Calculated properties

open-framework silicon (Si24) (space group Cmcm), -0.8% uniaxial strain along [001]
functional: modified Tersoff (force field)
strain energy per atom: 0.505 meV per atom
uniaxial normal stress (compression negative): -0.897 GPa

NpNi2Si2 (space group I4/mmm), +0.75% biaxial strain in the (110) plane
functional: DFT-PBEsol
remark: doubtful
strain energy per atom: 1.245 meV per atom
half-trace of the in-plane stress tensor (compression negative): 1.830 GPa

ScPtAuCu (space group Pmmm), +0.75% biaxial strain in the (001) plane
functional: SevenNet-0 (machine-learned potential)
strain energy per atom: 0.888 meV per atom
half-trace of the in-plane stress tensor (compression negative): 1.174 GPa

barium cuprate (BaCuO2) (space group Cmmm), +1.6% uniaxial strain along [010]
functional: vdW-DF-cx
strain energy per atom: 2.378 meV per atom
uniaxial normal stress (compression negative): 3.340 GPa

In3AlP4 (space group R-3m), +3% uniaxial strain along [0001], other dimensions held
functional: DFT-PBEsol
strain energy per atom: 6.386 meV per atom
uniaxial normal stress (compression negative): 3.629 GPa

CsBe4As3 (space group P4/mmm), +3% uniaxial strain along [001]
functional: PBEsol+D3
strain energy per atom: 3.444 meV per atom
uniaxial normal stress (compression negative): 2.052 GPa

In3Al4AsBi6 (space group R3m), +0.8% uniaxial strain along [0001]
functional: DFT-PBEsol
strain energy per atom: 0.421 meV per atom
uniaxial normal stress (compression negative): 0.524 GPa

cubic titanium(IV) sulfide (space group Fd-3m), +1.12% shear strain between [001] and [110]
functional: PET-MAD-S 1.6 (machine-learned potential)
strain energy per atom: 0.324 meV per atom
τ: 0.463 GPa

TiO (space group P-62m), +1.5% biaxial strain in the (0001) plane
functional: DFT-r2SCAN
remark: doubtful
strain energy per atom: 6.626 meV per atom

TaAs (space group I41md), +2% uniaxial strain along [100]
functional: DFT-r2SCAN
strain energy per atom: 3.729 meV per atom
uniaxial normal stress (compression negative): 3.717 GPa

CrPd3 (space group I4/mmm), -2.4% biaxial strain in the (001) plane
functional: DFT-PBEsol
strain energy per atom: 11.89 meV per atom
half-trace of the in-plane stress tensor (compression negative): -6.142 GPa

SnGe5SeTe5 (space group Cm), +3% uniaxial strain along [001], other dimensions held
functional: DFT-PBEsol
strain energy per atom: 6.310 meV per atom
uniaxial normal stress (compression negative): 2.553 GPa